With r2SCAN, we obtain for CsHg(NO3)Cl2 (P63/mmc) an EFG Vzz (Hg) of -55.5 ×10²¹ V/m² and a Hg quadrupolar asymmetry parameter ηQ of 0.00. Calculations on Ba2Cd2As3 (C2/m) with r2SCAN+SOC (remark: The undoped crystal's own electrons and holes change the coefficient by 10 μV/K or more up to 10¹⁹ per cm³ at 600 K and up to 10¹⁹ at 900 K, and the second set's often at heavier doping and lower temperature too. Those values hang on the gap, and on giving electrons and holes the same relaxation time. r2SCAN usually makes a gap too narrow. HSE06 gives these bands a gap of 0.65 eV) yield an intrinsic S(300 K) along the σ_max axis of 77 μV/K, an intrinsic S(600 K) along the σ_max axis of 50 μV/K, an undoped Seebeck coefficient along the second-best conducting direction at 300 K of -322 μV/K and an undoped Seebeck coefficient along the second-best conducting direction at 600 K of -163 μV/K. Calculations on Ti6NiCu (I4/mmm) with r2SCAN+SOC yield a magnetocrystalline anisotropy constant of 0.0065 MJ/m³ and a magnetocrystalline anisotropy (MCA) of 0.0050 meV per magnetic atom. Calculations on Cl on O's site in inverse spinel MgGa2O4 (Imma) (site 8i at 0.24 0.25 0.0, in the growth that favours it most) with r2SCAN with HSE06 band edges (remark: further charges may be stable) yield a formation energy (EF = Eg/2) of 0.89 eV. With r2SCAN+SOC, we obtain for Fe2IrPt (Cmmm) a magnetocrystalline anisotropy constant of 0.42 MJ/m³ and a magnetocrystalline anisotropy (MCA) of 0.072 meV per magnetic atom. Calculations on Na3MgF6 (R-3) with HSE06 yield a calculated electronic band gap of 0.36 eV. Calculations on YZn3N3 (P63/mmc) with HSE06+SOC yield an intrinsic σ/τ at 900 K of 5.7e-05 ×10¹⁸ per Ω m s. With HSE06, we obtain for F on Se's site in AgBiP2Se6 (R-3) (site 18f at 0.0 0.37 0.63) a (1+/1−) level relative to the valence band maximum of 0.99 eV and a (1+/1−) level's depth below the conduction band minimum of 1.05 eV. With r2SCAN, we obtain for La6In2N (Fm-3m) a net spin moment of 0.00 μ_B/atom. Calculations on MgTaNi14 (P4/mmm) with r2SCAN+SOC yield an orbital contribution to the Ta magnetic moment with spins oriented along the c axis of 0.002 μB and a m_orb(Ta) for M ∥ a of -0.002 μB. With r2SCAN+rVV10, we obtain for ZnSnSb2(100) with an AgI(100) overlayer, lattice match 3 (remark: not checked against measurements) a VBM of AgI relative to ZnSnSb2 of -0.47 eV and a CBM of AgI relative to ZnSnSb2 of 1.03 eV. With r2SCAN+SOC, we obtain for Fe2Pd3Pt3 (Pmmm) an orbital contribution to the Fe magnetic moment with spins oriented along the c axis of 0.072 μB and a μ_orb of Fe (spins ∥ b) of 0.086 μB. With r2SCAN, we obtain for HfTi4Os (C2/m) an EFG Vzz (Hf) of 16.6 ×10²¹ V/m², a Hf quadrupolar asymmetry parameter ηQ of 0.56, a magnitude of CQ(Hf) of 1351 MHz, a highest ν_NQR(Hf) of 280 MHz, an EFG Vzz (Os) of -7.99 ×10²¹ V/m² and an Os quadrupolar asymmetry parameter ηQ of 0.44. Calculations on Ba3SrRh2O9 (P-3m1) with r2SCAN yield a stiffness constant D in the magnon dispersion E = Dq² of 205 meV Å² and an exchange stiffness parameter of 1.5 pJ/m. With r2SCAN, we obtain for Ca2AuSn (P4/mmm) an EFG Vzz (Au) of 10.6 ×10²¹ V/m² and an Au quadrupolar asymmetry parameter ηQ of 0.00. Calculations on K4ZnP2 (R-3m) with HSE06+SOC yield an intrinsic carrier concentration at 900 K of 5.1e+15 per cm³. With r2SCAN, we obtain for MoSi2-type FeAl2 (remark: The state that began with all its spins parallel has lost its moments, and lies 18 meV per spin above this order in r2SCAN, which is far less than parallel spins do in the model. So its spins don't follow the model, and none of these values can be relied on) a mean spins by Hirshfeld partitioning (Fe) of 0.95 μB. Calculations on antisite antimony on the gallium sublattice in ordered Ga0.5Al0.5Sb (P-4m2) (growth conditions most conducive to defect formation) with r2SCAN+rVV10 with HSE06 band edges yield an energy of formation for net charge +2 with the electron chemical potential at the VBM of 0.53 eV, an energy of formation for net charge +1 with the electron chemical potential at the VBM of 0.77 eV and an energy of formation for net charge -2 with the electron chemical potential at the VBM of 4.33 eV. With r2SCAN+rVV10, we obtain for the 193Ir Mössbauer spectrum of IrIn4S2 (C2/m) a ΔEQ(Ir) of -4.43 mm/s, an EFG Vzz (Ir) of -28.6 ×10²¹ V/m² and an Ir quadrupolar asymmetry parameter ηQ of 0.18. With HSE06+SOC, we obtain for valence-band holes in TiRuRhGa (F-43m) a 600 K Seebeck coefficient when doped to 1e+18 carriers per cubic centimeter of 15 μV/K, a 600 K Seebeck coefficient when doped to 1e+19 carriers per cubic centimeter of 44 μV/K and a 600 K Seebeck coefficient when doped to 1e+20 carriers per cubic centimeter of 108 μV/K. Calculations on Ti3V3Pd2 (R32) with r2SCAN+SOC yield a magnetocrystalline anisotropy constant of 0.15 MJ/m³ and a magnetocrystalline anisotropy (MCA) of 0.037 meV per magnetic atom. With r2SCAN+SOC, we obtain for ordered BeTe0.75Se0.25 (P-4m2) an intrinsic σ/τ at 900 K of 1.4e-05 ×10¹⁸ per Ω m s. Calculations on Ti2Mn3Al (P63/mmc) with r2SCAN yield an E_hull of 50 meV atom⁻¹. Calculations on a film of Al3Sc(111) on LaOBr(001) (matlockite structure) with r2SCAN+rVV10 yield a separation between the metal and substrate slabs of 3.18 angstrom. Calculations on CoV3O8 (P1) with r2SCAN+U shifted to the HSE06 gap yield a refractive index for 589 nm light polarised at an angle of 26° to the a-axis of 2.54, a principal index of refraction at λ = 589 nm with vibration direction 24° from c of 2.66 and a refractive index for 589 nm light polarised at an angle of 22° to the b-axis of 3.00. With r2SCAN+SOC, we obtain for AuCrS4 (P2/m) a μ_orb of Cr (spins ∥ b) of -0.010 μB and an orbital moment of Cr with magnetisation in the [1 0 −0.65] direction of -0.014 μB. With r2SCAN, we obtain for the 197Au Mössbauer spectrum of La2PtCuAu (P21/m) a ΔEQ(Au) of -2.37 mm/s, an EFG Vzz (Au) of -19.6 ×10²¹ V/m² and an Au quadrupolar asymmetry parameter ηQ of 0.95. With r2SCAN+rVV10 with HSE06 band edges, we obtain for PbTe(110) with a CaCN2(01-12) overlayer (remark: this method missed its lab check) a CBM of CaCN2 relative to PbTe of 3.39 eV. With r2SCAN, we obtain for CrNi14Ir (Amm2) an EFG Vzz (Ir) of 10.8 ×10²¹ V/m² and an Ir quadrupolar asymmetry parameter ηQ of 0.18. With HSE06+SOC, we obtain for the AlAsSb (18.75% Sb)/AlGaAs (68.75% Al) heterojunction grown on AlAs0.8125Sb0.1875(001) a CBM of Al0.6875Ga0.3125As relative to AlAs0.8125Sb0.1875 of 0.052 eV. Calculations on Ir-193 Mossbauer data on Na2SrIrO4 (I-4m2) with r2SCAN yield a ΔEQ(Ir) of 8.68 mm/s, an EFG Vzz (Ir) of 56.3 ×10²¹ V/m² and an Ir quadrupolar asymmetry parameter ηQ of 0.00. With r2SCAN, we obtain for Au-197 Mossbauer data on Pt2AuAl2 (P4/mbm) a ΔEQ(Au) of 1.07 mm/s, an EFG Vzz (Au) of 10.1 ×10²¹ V/m² and an Au quadrupolar asymmetry parameter ηQ of 0.00.